Q: What does r2SCAN give for L12 AgPt3?
A: The density of states within about 0.4 eV of the Fermi level is 0.820 states/eV per atom, the shear modulus (Hill average) is 67.92 GPa, the Young's modulus (Hill average) is 185.0 GPa, the energy of mixing from Pt and Ag in the Fm-3m structure is 4.995 meV/atom, the Poisson's ratio (Hill average) is 0.362 and the longitudinal speed of sound in a polycrystal is 4.134 km/s.

Q: What does PBE give for a PbSb2O6-type SrSb2O6(11-20) slab (space group P-31m) (8.1 Å film)?
A: The calculated smallest direct gap is 1.916 eV.

Q: What does PBE+D3(BJ) give for a sheet of Sn3ZnO4 (space group I4mm) (2 layers) (remark: doubtful)?
A: The electron affinity is 3.5 eV.

Q: What does PBE give for Sn4Ge5Si5 (space group P1)?
A: The density of states within about 0.4 eV of the Fermi level is 0.043 states/eV per atom.

When TiO2 (anatase, I41/amd) is measured, the ionisation energy is 7.3 eV (valence band maximum relative to vacuum).
Q: What does LDA give for the (010) surface of brookite TiO2 (space group Pbca) (9.2 Å film)?
A: The ionization energy is 8.2 eV.

In experiments on bulk BiSI (Pnma), the optical gap is 1.64 eV (optical absorption).
Task: estimate the r2SCAN result for the (010) facet of demicheleite-(I) (BiSI) (4.2 Å film).
Answer: calculated band gap 2.6 eV

Task: estimate the r2SCAN result for a Ta_{W} center in orthorhombic WGe2 (space group Immm) (under +0.8% of biaxial strain in the (100) plane, 1 in 9) (remark: doubtful: it includes the strain energy of another functional's geometry).
Answer: substitution energy -0.9 eV

Task: estimate the WC result for a neutral Si_{Ge} center (site 1 of 3) in monoclinic Ge3Si3N8 (space group Cc) (28-atom cell).
Answer: calculated widest gap near the Fermi level 3.101 eV and calculated gap between filled and empty levels 3.101 eV

Task: estimate the r2SCAN result for hexagonal AgCu2Sn (space group P-6m2).
Answer: density of states within about 0.4 eV of the Fermi level 0.403 states/eV per atom

Q: What does r2SCAN give for orthorhombic Al5P2As2Sb (space group Imm2)?
A: The formation energy is -0.6 eV/atom.

When PbS (Fm-3m) is measured, the bulk modulus is 62.8 GPa (rocksalt (B1)).
Q: What does r2SCAN give for galena (PbS)?
A: The bulk modulus is 61 GPa.

Q: What does PBEsol give for a neutral v_{Al} center (site 1 of 2) in trigonal GaAl2P3 (space group P3m1) (24-atom cell, from the pure elements)?
A: The formation energy is 4.9 eV.